Simulation summary

ordered Hg₀.₅Zn₀.₅Se (I-42d), (110) surface, thickness t = 4.2 Å | HSE06 | calculated smallest direct gap 2.521 eV
ordered Cd₀.₅Zn₀.₅O (Pna2₁), (010) surface, thickness t = 3.4 Å | HSEsol | calculated smallest direct gap 3.434 eV
Cs₂AgNbS₄ (Fddd), (010) surface, thickness t = 7.0 Å | HISS+SOC | calculated smallest direct gap 3.603 eV
ordered Mg₀.₅Zn₀.₅S (Pnma), (001) surface, thickness t = 13.7 Å | LDA | calculated smallest direct gap 1.992 eV
CdZn₂S₃ (P31m) | SG4 | calculated smallest direct gap 1.565 eV
ZnWN₂ (P6₃/mmc), (11-20) surface, thickness t = 7.2 Å | r²SCAN | calculated smallest direct gap 0.443 eV
calcium nitride bromide (Ca₂NBr) (R-3m), (11-20) surface, thickness t = 5.5 Å | HSE06@PBE | calculated smallest direct gap 1.502 eV
MgZn₃S₃Se (P3m1), (11-20) surface, thickness t = 9.7 Å | GGA-PBEsol | calculated smallest direct gap 2.350 eV
PtSnS (Pca2₁) | HSE06 | calculated smallest direct gap 1.244 eV
BaCa2P2 (P-3m1), (10-11) surface, 3.6 Å film | r²SCAN | calculated smallest direct gap 1.902 eV
KLi₂SbSe₄ (I-42m), (100) surface, thickness t = 10.5 Å | HSE12 | calculated smallest direct gap 2.862 eV
2H-tungsten(IV) telluride, nanosheet, 1-layer | HSE06 | calculated smallest direct gap 1.463 eV
ordered In₁.₅Al₀.₅O₃ (P-6m2) | HISS | calculated smallest direct gap 4.231 eV
BaSn2Te3 (C2/c), (100) surface, 14.0 Å film | HSE06 | calculated smallest direct gap 1.436 eV
Cd2Hg2ZnSe5 (I-4m2), (100) surface, 8.5 Å film | HSE06 | calculated smallest direct gap 1.637 eV
Si₇C (I-42m), (100) surface, thickness t = 12.9 Å | HISS | calculated smallest direct gap 0.617 eV